Computed values

Task: estimate the LDA result for Cd₃KLiO₄ (space group Cm, monoclinic) (remark: doubtful: it includes the strain energy of another functional's geometry).
Answer: ΔH_f -1.45 eV atom⁻¹

Task: estimate the WC result for As₂Ba₂Hg (space group Cmc2₁, orthorhombic) (remark: doubtful: it includes the strain energy of another functional's geometry).
Answer: ΔH_f -0.92 eV atom⁻¹

Q: What does MACE-MPA-0 (machine-learned potential) give for Ba₄BrC₄Cl (space group C2, monoclinic)?
A: The ΔH_f is -0.83 eV atom⁻¹.

Q: What does MACE-MPA-0 (machine-learned potential) give for Al₄Cu₄In₃Sc₄Sn (space group Immm, orthorhombic)?
A: The ΔH_f is -0.29 eV atom⁻¹.

Task: estimate the HSE result for Au₂Pb₄Sr₃ (space group C2/m, monoclinic).
Answer: ΔH_f -0.54 eV atom⁻¹

Q: What does PET-OMAD-S (machine-learned potential) give for Pt₅Rh₄ (space group I4/mmm, tetragonal)?
A: The ΔH_f is -0.03 eV atom⁻¹.

Task: estimate the SOGGA result for Cr3Pd (space group Pm-3n).
Answer: ΔH_f 0.20 eV atom⁻¹

Q: What does LDA give for HfSn2S6 (space group C2/m)?
A: The ΔH_f is -0.87 eV atom⁻¹.

Q: What does r²SCAN give for CoU (space group I2₁3, cubic)?
A: The ΔH_f is -0.14 eV atom⁻¹.

Q: What does PET-OMAD-S (machine-learned potential) give for Al₄HgPt₁₀Zn (space group Immm, orthorhombic)?
A: The ΔH_f is -0.69 eV atom⁻¹.

Task: estimate the GGA-PBEsol result for Cr₂LaP₂ (space group I4/mmm, tetragonal).
Answer: ΔH_f -0.85 eV atom⁻¹

Q: What does r2SCAN+rVV10 give for PdNi4Cu4 (space group I4/mmm) (remark: doubtful: it includes the strain energy of another functional's geometry)?
A: The ΔH_f is 0.04 eV atom⁻¹.

Q: What does r²SCAN give for Ni₂SnTi₂ (space group P4₂/mnm, tetragonal)?
A: The ΔH_f is -0.50 eV atom⁻¹.

Task: estimate the LDA result for BaCsFTe (space group P4/nmm, tetragonal).
Answer: ΔH_f -2.40 eV atom⁻¹

Task: estimate the optPBE-vdW result for Cu₂MoSe₄ (space group P4̄2m, tetragonal) (remark: doubtful: it includes the strain energy of another functional's geometry).
Answer: ΔH_f -0.33 eV atom⁻¹

Task: estimate the r2SCAN+SOC result for C₃Ti₂W₂ (space group C2/m, monoclinic) (remark: doubtful: it includes the strain energy of another functional's geometry).
Answer: ΔH_f -0.62 eV atom⁻¹

Task: estimate the GGA-PBEsol result for Al₅Ga₂N₇ (space group R3m, rhombohedral).
Answer: ΔH_f -1.24 eV atom⁻¹

Q: What does OFR2 give for Hf9TaNb2O3 (space group P-3m1) (remark: doubtful: it includes the strain energy of another functional's geometry)?
A: The ΔH_f is -1.07 eV atom⁻¹.

Q: What does rev-vdW-DF2 give for HgSe₂Sn (space group R3m, rhombohedral)?
A: The ΔH_f is -0.16 eV atom⁻¹.

Task: estimate the r²SCAN result for AlBa₃N₃ (space group P6₃/m, hexagonal).
Answer: ΔH_f -0.87 eV atom⁻¹

Q: What does r²SCAN give for CdSe₂Te₂Zn₃ (space group Cm, monoclinic)?
A: The ΔH_f is -0.67 eV atom⁻¹.

Task: estimate the r2SCAN+D3(BJ) result for HfSe₂Te₄Zr₂ (space group Cm, monoclinic).
Answer: ΔH_f -1.21 eV atom⁻¹

Task: estimate the TM result for Au₂BaSn (space group P6₃/mmc, hexagonal) (remark: doubtful: it includes the strain energy of another functional's geometry).
Answer: ΔH_f -0.52 eV atom⁻¹

Task: estimate the LAK result for Fe₂O₉PbSr₃ (space group P3̄m1, trigonal) (remark: doubtful: it includes the strain energy of another functional's geometry).
Answer: ΔH_f -2.16 eV atom⁻¹